According to r2SCAN+rVV10 with HSE06 band edges, Ru(0001) (P6_3/mmc)/RhF3(01-12) (R-3c) (remark: this method failed a lab check: a barrier's change between two metals on one substrate) has an electron barrier of 1.67 eV and a hole barrier of 1.53 eV.